[transition-state theory on optB88-vdW//r2SCAN+rVV10 (no better than guessing on published processes)] clean W(110) vs. a-Si3N4, σ(NH2) = 4.3 nm⁻², σ(NH) = 4.3 nm⁻², initial uptake of MoF6 after the inhibitor bis(dimethylamino)dimethylsilane (100 Pa; a layer with a one-molecule gap in each cell wherever it stays), precursor at 10 Pa (remark: r2SCAN+rVV10 missed its lab check on sticking probabilities; first steps on ideal surfaces, not a film's selectivity; one patch of a glass that a learned potential made; the limits are for a further step that takes 1 s or no time; the slab has a lower form; this approach missed its lab check on selectivity; uptake on W(110) may be too high): log10 uptake-rate ratio, W(110) over Si3N4, at 550 °C (lower bound) = 1.4, upper limit of the common logarithm of the uptake rate on W(110) divided by that on Si3N4, 550 °C = 2.4